Computed values

Crystal  Symmetry  Functional  Highest LO frequency of the IR-active modes [cm^-1]
La2InSbO7  Imma  r²SCAN  688
CaNb2O6  Pbcn, orthorhombic  r²SCAN  906